Simulation summary

1. intermetallic Y2Rh5Zn2Ga (space group P4/mbm, tetragonal): r2SCAN D(E_F) 0.53 per eV per atom
2. K3BeF5 (potassium beryllium fluoride) (space group I4/mcm, tetragonal): r2SCAN shear modulus 20.5 GPa, E 51.7 GPa, negative ratio of transverse to axial strain 0.26, ρ_calc 2.73 g/cm3, bulk modulus −V(∂P/∂V) 36.1 GPa, elastic anisotropy index Aᵁ 0.28
3. TbNiNpO6 (space group P-31c): r2SCAN+U magnitude of the Ni spin magnetic moment with spin-orbit coupling, excluding 4f moments 1.66 μ_B
4. La2CoAg (space group P21/m): r2SCAN bulk elastic modulus 43 GPa